DFT results

r2SCAN+rVV10 run on initially clean Ni(100) after adsorption of 12.5 S atoms per nm², cell area 0.96 nm² (remark: a rebuilt layer, which a real surface needn't reach; from a provisional projection; this coverage is unstable against its neighbours, or a lower structure was missed) finished: mean S-Ni ICOHP for added S bonded to 4 Ni = -2.39 eV, mean ICOBI per S–Ni bond, added S with 4 Ni neighbours = 0.36